DFT-HSE06 run on Ba4MnO12Sn3 (space group Im-3m, #229), (110) slab, terminated by a half layer of O, with Ba2Sn2O2 beneath, from the bulk band edges finished: ionization energy = 7.50 eV